{"formula": "CoIrTe6", "sg": "R-3, #148", "xc": "DFT (r2SCAN)", "magnitude of the Ir quadrupole coupling constant [MHz]": 36.2, "Ir NQR frequency ν_NQR (highest line) [MHz]": 18.1}
{"formula": "Ca2AuN", "sg": "R-3m, #166", "xc": "DFT (r2SCAN)", "magnitude of the Au quadrupole coupling constant [MHz]": 213, "Au NQR frequency ν_NQR (highest line) [MHz]": 106}
{"formula": "Hf3IrAl3Ge2", "sg": "P-62m, #189", "xc": "DFT (r2SCAN)", "magnitude of the Ir quadrupole coupling constant [MHz]": 67.9, "Ir NQR frequency ν_NQR (highest line) [MHz]": 33.9}
{"formula": "CaIrIn3Ga", "sg": "Pmma, #51", "xc": "DFT (r2SCAN)", "magnitude of the Ir quadrupole coupling constant [MHz]": 53.1, "Ir NQR frequency ν_NQR (highest line) [MHz]": 28.6}
{"formula": "KHgScF6", "sg": "P-31c, #163", "xc": "DFT (r2SCAN)", "magnitude of the Hg quadrupole coupling constant [MHz]": 119, "Hg NQR frequency ν_NQR (highest line) [MHz]": 59.4}
{"formula": "CuOs2F12", "sg": "P-1", "xc": "r2SCAN+U+rVV10", "magnitude of the Os quadrupole coupling constant [MHz]": 173, "Os NQR frequency ν_NQR (highest line) [MHz]": 94.9}
{"formula": "C5H9AuBr3N", "sg": "Pnma, #62", "xc": "r2SCAN+rVV10", "magnitude of the Au quadrupole coupling constant [MHz]": 285, "Au NQR frequency ν_NQR (highest line) [MHz]": 147}
{"formula": "BaAuP", "sg": "Cmcm", "xc": "r2SCAN+rVV10", "magnitude of the Au quadrupole coupling constant [MHz]": 766, "Au NQR frequency ν_NQR (highest line) [MHz]": 385}
{"formula": "BaPdAuGe2", "sg": "P4/nmm, #129", "xc": "DFT (r2SCAN)", "magnitude of the Pd quadrupole coupling constant [MHz]": 5.25, "Pd NQR frequency ν_NQR (highest line) [MHz]": 1.57, "zz component of the Au electric-field-gradient tensor in its principal axis system [×10²¹ V/m²]": 2.80, "Au-site field-gradient asymmetry parameter": 0.00, "magnitude of the Au quadrupole coupling constant [MHz]": 37.1, "Au NQR frequency ν_NQR (highest line) [MHz]": 18.5}
{"formula": "Eu2IrGa3", "sg": "P6_3/mmc, #194", "xc": "DFT (r2SCAN)", "magnitude of the Ir quadrupole coupling constant [MHz]": 95.6, "Ir NQR frequency ν_NQR (highest line) [MHz]": 48.7}
{"formula": "LaAuGa2", "sg": "Cmcm, #63", "xc": "DFT (r2SCAN)", "magnitude of the Au quadrupole coupling constant [MHz]": 31.9, "Au NQR frequency ν_NQR (highest line) [MHz]": 17.2}
{"formula": "YPtAuZn", "sg": "R3m, #160", "xc": "DFT (r2SCAN)", "magnitude of the Au quadrupole coupling constant [MHz]": 228, "Au NQR frequency ν_NQR (highest line) [MHz]": 114}